Calculated properties

strontium palladium titanium oxide (Sr2PdTiO6) (space group P21/c)
functional: HSE
calculated minimum direct energy gap: 2.36 eV
calculated E_gap with SO coupling: 2.32 eV

C21H12Cl2N2O3 (space group P-1)
functional: r2SCAN+rVV10
calculated minimum direct energy gap: 2.30 eV

radium manganese bismuth oxide (Ra2Mn3Bi2O2) (space group I4/mmm)
functional: HSE
calculated minimum direct energy gap: 0.94 eV

strontium indium nitride (Sr3In2N4) (space group C2/c)
functional: HSE
calculated minimum direct energy gap: 1.76 eV
calculated E_gap with SO coupling: 1.76 eV

AgSnSbSe3 (space group P21/m)
functional: r2SCAN+rVV10
calculated minimum direct energy gap: 0.89 eV
calculated E_gap with SO coupling: 0.64 eV

UTeO5 (space group Pbcm)
functional: HSE
calculated minimum direct energy gap: 3.99 eV
calculated E_gap with SO coupling: 3.64 eV
calculated Eg^dir (with SOC): 3.66 eV

indium gallium bromide (In2GaBr3) (space group Immm)
functional: HSE
calculated minimum direct energy gap: 1.61 eV
calculated E_gap with SO coupling: 1.54 eV

Ba2GeTe4 (space group Ama2)
functional: HSE
calculated minimum direct energy gap: 1.46 eV
calculated E_gap with SO coupling: 1.07 eV
calculated Eg^dir (with SOC): 1.41 eV

strontium silver magnesium chloride (SrAg2MgCl6) (space group R3)
functional: HSE
calculated minimum direct energy gap: 4.20 eV
calculated E_gap with SO coupling: 4.14 eV

rubidium silver titanium chloride (RbAgTiCl6) (space group P312)
functional: HSE
calculated minimum direct energy gap: 2.53 eV
calculated E_gap with SO coupling: 2.46 eV

BaCoNbO5 (space group C2/c)
functional: r2SCAN+U
calculated minimum direct energy gap: 1.47 eV

barium hafnium ruthenium oxide (Ba3HfRu2O9) (space group P63/mmc)
functional: HSE
calculated minimum direct energy gap: 1.12 eV